Relaxed structures from a DFT study of a free-standing (010) film of 6 cation layers cut from non-polar orthorhombic (Pbcn) HfO2; indexed on a 4.9 × 5.7 × 5.2 Å cell, with 1 H2O taken up on each face per 25 Å² cell

They can include metastable forms, forms that only their symmetry keeps from distorting, and reference structures, such as a clean host or a free molecule. Many lattices were held, and may come from another functional. Learned potentials proposed many of the starting structures, and made any amorphous part.

A film (4 H, 12 Hf and 26 O atoms), relaxed in r2SCAN+rVV10:
42
Lattice="4.8995 0 0 0 5.2045 0 0 0 33.2" pbc="T T F"
H 4.274 3.586 6.992
O 4.796 4.17 7.545
H 1.11 0.447 8.147
O 1.258 0.326 9.095
O 3.77 2.211 9.152
Hf 4.832 3.826 9.515
Hf 2.531 1.337 10.354
O 1.372 3.017 10.684
O 3.578 4.798 10.731
O 1.34 0.404 11.96
O 3.562 2.211 12.001
Hf 2.435 3.916 12.366
Hf 0.01 1.289 13.208
O 1.11 3.003 13.605
O 3.787 4.793 13.609
O 1.108 0.393 14.825
O 3.803 2.189 14.835
Hf 4.898 3.894 15.24
Hf 2.453 1.295 16.058
O 1.343 2.998 16.477
O 3.561 4.797 16.475
O 1.351 0.395 17.683
O 3.56 2.198 17.675
Hf 2.455 3.897 18.104
Hf 0.003 1.3 18.905
O 1.115 2.999 19.344
O 3.798 4.805 19.33
O 1.101 0.403 20.541
O 3.782 2.214 20.508
Hf 4.895 3.901 20.972
Hf 2.442 1.325 21.74
O 1.355 3.021 22.205
O 3.568 4.856 22.173
O 3.653 2.298 23.289
O 1.363 0.408 23.416
Hf 2.495 3.958 23.857
Hf 4.886 1.395 24.504
O 3.805 4.974 25.022
O 1.389 2.774 25.069
H 2.837 2.4 26.069
O 3.821 2.409 26.208
H 4.067 3.358 26.183

A film (4 H, 12 Hf and 26 O atoms), relaxed in r2SCAN+rVV10:
42
Lattice="4.8995 0 0 0 5.2045 0 0 0 33.6" pbc="T T F"
H 4.31 3.541 7.021
O 4.827 4.13 7.575
H 1.104 0.431 8.183
O 1.241 0.32 9.135
O 3.755 2.2 9.181
Hf 4.829 3.806 9.548
Hf 2.525 1.322 10.388
O 1.365 3.002 10.723
O 3.571 4.783 10.759
O 1.336 0.39 11.995
O 3.56 2.199 12.031
Hf 2.432 3.903 12.399
Hf 0.006 1.278 13.24
O 1.107 2.992 13.639
O 3.784 4.782 13.639
O 1.103 0.383 14.859
O 3.797 2.178 14.865
Hf 4.893 3.882 15.271
Hf 2.448 1.285 16.09
O 1.338 2.988 16.511
O 3.553 4.786 16.501
O 1.349 0.388 17.721
O 3.56 2.189 17.703
Hf 2.453 3.887 18.132
Hf 4.896 1.291 18.942
O 3.805 4.791 19.345
O 1.117 2.99 19.384
O 3.768 2.207 20.538
O 1.088 0.405 20.589
Hf 4.894 3.889 20.99
Hf 2.416 1.346 21.796
O 3.552 4.855 22.163
O 1.341 3.046 22.267
O 3.666 2.294 23.306
O 1.422 0.459 23.514
Hf 2.567 4.008 23.84
Hf 4.822 1.403 24.619
O 3.91 4.901 24.965
O 1.5 2.775 25.184
H 2.237 2.472 25.79
O 3.871 2.191 26.225
H 4.199 3.025 26.579

A film (4 H, 12 Hf and 26 O atoms), relaxed in r2SCAN+rVV10:
42
Lattice="4.8995 0 0 0 5.2045 0 0 0 32.2" pbc="T T F"
H 4.065 0.736 7.007
O 3.818 4.992 6.982
H 2.834 4.983 7.123
O 1.388 0.153 8.116
O 3.806 2.354 8.167
Hf 4.886 3.979 8.685
Hf 2.494 1.338 9.329
O 1.363 2.991 9.772
O 3.653 4.884 9.899
O 1.356 0.4 10.979
O 3.569 2.238 11.011
Hf 2.444 3.91 11.447
Hf 4.897 1.282 12.211
O 1.104 2.988 12.646
O 3.782 4.803 12.679
O 1.116 0.379 13.836
O 3.799 2.191 13.847
Hf 0.005 3.886 14.282
Hf 2.458 1.28 15.071
O 1.35 2.979 15.505
O 3.568 4.792 15.512
O 1.35 0.377 16.695
O 3.568 2.19 16.688
Hf 2.459 3.883 17.13
Hf 0.005 1.285 17.918
O 1.116 2.981 18.364
O 3.8 4.794 18.353
O 3.782 2.201 19.521
O 1.104 0.386 19.554
Hf 4.898 3.885 19.989
Hf 2.445 1.309 20.753
O 1.358 3.004 21.221
O 3.571 4.841 21.189
O 3.655 2.283 22.301
O 1.365 0.39 22.429
Hf 2.496 3.941 22.871
Hf 4.888 1.378 23.515
O 3.808 4.957 24.034
O 1.39 2.757 24.083
H 2.836 2.382 25.078
O 3.82 2.391 25.218
H 4.067 3.34 25.193

A film (4 H, 12 Hf and 26 O atoms), relaxed in r2SCAN+rVV10:
42
Lattice="4.8995 0 0 0 5.2045 0 0 0 34.2" pbc="T T F"
H 0.619 4.217 7.016
O 0.096 3.634 7.569
H 3.79 2.147 8.173
O 3.642 2.267 9.122
O 1.129 0.383 9.175
Hf 0.065 3.975 9.539
Hf 2.366 1.259 10.379
O 3.526 4.783 10.71
O 1.32 3.003 10.754
O 1.336 0.384 12.026
O 3.559 2.192 11.983
Hf 2.464 3.884 12.389
Hf 4.888 1.306 13.231
O 1.112 3.007 13.631
O 3.79 4.796 13.626
O 3.789 2.202 14.848
O 1.094 0.409 14.862
Hf 0.002 3.905 15.26
Hf 2.446 1.302 16.084
O 1.341 3.007 16.497
O 3.552 4.8 16.489
O 1.347 0.406 17.713
O 3.558 2.199 17.705
Hf 2.453 3.904 18.118
Hf 4.898 1.302 18.943
O 3.805 4.798 19.341
O 1.111 3.005 19.355
O 1.108 0.411 20.577
O 3.787 2.2 20.57
Hf 0.01 3.9 20.972
Hf 2.434 1.324 21.813
O 1.339 3.015 22.219
O 3.562 4.823 22.176
O 3.579 2.206 23.446
O 1.374 0.425 23.494
Hf 2.532 3.949 23.824
Hf 4.832 1.235 24.663
O 3.772 4.823 25.026
O 1.259 2.939 25.082
H 1.109 3.061 26.03
O 4.793 1.581 26.631
H 4.272 0.996 27.184

A film (4 H, 12 Hf and 26 O atoms), relaxed in r2SCAN+rVV10:
42
Lattice="4.8995 0 0 0 5.2045 0 0 0 30.9" pbc="T T F"
H 2.857 0.497 6.992
O 3.554 0.937 7.481
H 4.745 2.834 7.619
O 1.122 1.538 7.815
O 4.098 3.491 7.965
Hf 0.142 0.077 8.681
Hf 2.617 2.259 8.946
O 1.604 4.009 9.273
O 3.734 0.745 10.068
O 1.274 1.156 10.364
O 3.506 3.169 10.726
Hf 2.303 4.739 11.226
Hf 4.713 1.851 11.703
O 1.004 3.486 12.091
O 3.654 0.243 12.659
O 1.22 0.701 12.972
O 3.881 2.694 13.441
Hf 0.196 4.303 13.896
Hf 2.642 1.375 14.348
O 1.442 2.992 14.782
O 3.687 4.977 15.299
O 1.22 0.218 15.601
O 3.464 2.204 16.117
Hf 2.264 3.82 16.552
Hf 4.711 0.892 17.003
O 1.026 2.501 17.459
O 3.686 4.494 17.927
O 1.253 4.953 18.24
O 3.902 1.71 18.809
Hf 0.194 3.343 19.197
Hf 2.603 0.456 19.673
O 1.4 2.025 20.174
O 3.633 4.039 20.535
O 1.173 4.45 20.832
O 3.303 1.186 21.627
Hf 2.29 2.937 21.953
Hf 4.764 5.118 22.219
O 0.809 1.704 22.935
O 3.784 3.658 23.084
H 0.163 2.361 23.283
O 1.352 4.257 23.419
H 2.049 4.697 23.908
